hexagonal GaTe (P63/mmc), sheet, 4 layers / r²SCAN+D3(BJ) / electron affinity: 4.19 eV
diamond-cubic Ge (Fd-3m), (111) surface, 9.9 Å film, hydrogen-capped / DFT-r2SCAN / electron affinity: 3.88 eV
ordered In0.2Ga0.4Al0.4Sb (Cm) / DFT-PBE / volume: 31.1 Å³/atom
molybdenum sulfide selenide (C2/m), 2D sheet, 1L / r²SCAN+D3(BJ) / mean distance to the nearest neighbour: 2.441 Å / height between the outermost atoms: 3.420 Å / lattice constant a: 3.236 Å / lattice constant b: 5.595 Å
ordered InSe0.5S0.5 (P-6m2), zinc atom occupying an indium lattice site (next to 1 In and 3 S), Zn doping level: 6.25% / PBE+D3(BJ) / lattice constant a: 3.946 Å / lattice constant c: 15.98 Å / mean distance from the doped site to its 4 nearest neighbours: 2.448 Å / change in volume per atom: -2.000 %
L12 Cu3Au (Pm-3m), neutral Au vacancy, 32-atom cell / DFT-PBEsol / density of states within about 0.4 eV of the Fermi level: 0.292 states/eV per atom
Ba2CuO2Cl (R-3m), neutral chlorine vacancy, relative to the pure elements, supercell of 24 atoms / DFT-PBEsol / formation energy: 4.49 eV
silver sulfide(100) surface (Cmcm), slab thickness = 4.6 Å / DFT-PBE / theoretical smallest direct gap: 2.157 eV [observed: bulk Ag2S (low-temperature monoclinic, P21/c): band gap = 1.0 eV (298 K)]
Zr2NbC2N(10-10) surface (P-3m1), slab thickness = 5.6 Å / AM05 / density of states within about 0.2 eV of the Fermi level: 0.576 states/eV per atom
CdCl2-type cobalt chloride (R-3m), 2D sheet, 2L / DFT-HSE06 / largest spin moment on one atom: 2.671 μB
ordered SnS1.25Se0.75 (Pm), 2D sheet, 1L / LAK (remark: doubtful) / electron affinity: 4.99 eV
NiCu2Al (R-3m) / MACE-MPA-0 (machine-learned potential) (remark: without LO-TO splitting) / highest zone-center phonon: 314 cm-1
CoNi3B2 (Fmm2), copper atom occupying a nickel lattice site (next to 4 B, 3 Co and 8 Ni), Cu doping level: 16.7% / DFT-PBEsol (remark: doubtful) / net spin moment of the cell: 0.685 μB
aluminum phosphate(001) surface (P2_1), slab thickness = 4.5 Å / PBE+D3 / electron affinity: 2.72 eV
wurtzite GaN (P63mc), neutral N interstitial, 36-atom cell / DFT-PBE / theoretical gap between filled and empty levels: 0.000 eV
rutile-type silica(110) surface, slab thickness = 9.0 Å / DFT-r2SCAN / electron affinity: 3.62 eV [observed: SiO2 (amorphous): electron affinity = 0.9 eV (300 K, approximate)]
bismuth oxyselenide(101) surface (I4/mmm), slab thickness = 11.0 Å / PBE0@PBE / electron affinity: 2.63 eV
L12 Ag3In, neutral silver antisite on the indium site, 32-atom cell, In-rich growth conditions / DFT-PBEsol (remark: doubtful: it includes the strain energy of another functional's geometry) / formation energy: -0.02 eV
HfTiSi(001) surface (Cmcm), slab thickness = 4.3 Å / DFT-PBEsol / work function: 3.84 eV
WMoGeSi3 (P4mm) / DFT-PBE / density of states within about 0.2 eV of the Fermi level: 0.116 states/eV per atom
Mg2CdC3N6 (C2/m) / PBE0@PBE / theoretical band gap: 4.94 eV
Ti3MnO8 (P6_3mc), neutral manganese antisite on the titanium site, relative to the pure elements, supercell of 24 atoms / DFT-PBE / formation energy: 4.15 eV
CaGa3Si (I4mm) / MACE-MPA-0 (machine-learned potential) / formation energy: -0.28 eV/atom
vacancy-ordered double perovskite Cs2PtBr6 (Fm-3m) / DFT-r2SCAN / lattice constant a: 10.80 Å / density: 4.960 g/cm³ / mean distance to the nearest neighbour: 2.790 Å / shortest distance between two atoms: 2.495 Å [observed: a = 10.63 Å (K2PtCl6 type, cubic, X-ray powder diffraction)]